DFT results

formula, symmetry, system, functional, remark, result, experiment
Ga2ZnO4, "Imma, No. 74", "interstitial Zn (Zn_i) diffusion, ion charge: 2, path: the easiest", HSE06 on a learned potential's paths, -, diffusion energy barrier 0.03 eV, -
corundum Al2O3, -, "interstitial Be (Be_i) diffusion, charge state +2", RPA+ on HSE06's orbitals, this method missed its lab check, activation energy for 3D migration 1.85 eV, -
rutile GeO2, "P4_2/mnm, No. 136", "interstitial Pt (Pt_i) diffusion, charge state +2", r2SCAN meta-GGA, -, [0 0 1] migration barrier 1.52 eV; upper bound for the barrier height of long-range 3-D migration 1.70 eV, -
monoclinic HfO2, -, "interstitial He (He_i) diffusion, charge state 0", RPA+ on HSE06's orbitals, this method missed its lab check, hopping barrier within the (1 0 0) plane 1.82 eV, -
bixbyite In2O3, -, "interstitial Na (Na_i) diffusion, charge state +1", r2SCAN meta-GGA, this method missed its lab check, activation energy for 3D migration 1.23 eV, -
fcc Ni, "Fm-3m, No. 225", Ni-vacancy-assisted migration of Ni-site Cr, r2SCAN meta-GGA, -, migration barrier for 3D diffusion 1.19 eV; energy at the top of the highest solute-atom jump 0.84 eV; activation energy for diffusion 2.73 eV; formation energy ΔE_f per vacancy 1.52 eV; solute-vacancy binding energy (positive = attractive) -0.02 eV, "Ni (Fm-3m): activation energy of diffusion 65.1 kcal/mol, or 2.82 eV (for Cr, radioactive tracer)"
ZnSe, -, "Ca migration by the interstitial mechanism, zinc-blende, charge +2", RPA+ on HSE06's orbitals, this method missed its lab check, activation energy for 3D migration 1.17 eV, -
4H-SiC, -, "Si-vacancy-assisted migration of Si-site N, charge state -2, unpaired electrons: 1", RPA+ on r2SCAN's orbitals, "r2SCAN's gap at that k-point is only 0.35 eV in one structure, and the RPA is unsure at small gaps; The program warned of lost_moment; this method missed its lab check", hopping barrier within the (0 0 1) plane 6.14 eV, -
zincblende BN, -, "interstitial C (C_i) diffusion, charge state +2", r2SCAN meta-GGA, this method missed its lab check, activation energy for 3D migration 1.47 eV, -
zircon-type HfSiO4, "I4_1/amd, No. 141", "interstitial Mn (Mn_i) diffusion, charge state 0, unpaired electrons: 3", HSE06 hybrid DFT, -, [0 0 1] migration barrier 0.06 eV, -
β-Ga2O3, -, "interstitial Zr (Zr_i) diffusion, charge state +4", r2SCAN meta-GGA, "In r2SCAN a form with the displaced host atom further from the guest, or the host further rearranged, lies up to 0.2 eV below the lowest compact form; this method missed its lab check", [0 1 0] migration barrier 1.42 eV, -
bixbyite Sc2O3, -, "interstitial F (F_i) diffusion, charge state -1", RPA+ on r2SCAN's orbitals, this method missed its lab check, activation energy for 3D migration 2.17 eV, -